Calculated properties

Compound, System, Functional, Minimum Cl-Hf distance between adsorbate Cl and surface Hf [Å], Minimum Ti-O distance between adsorbate Ti and surface O [Å], Largest change in titanium-chlorine bond length on adsorption [Å]
TiCl4 adsorbed on bare monoclinic HfO2(-111), "coverage 0.76 per nm², intact", r2SCAN+rVV10, 2.73, 1.75, 0.364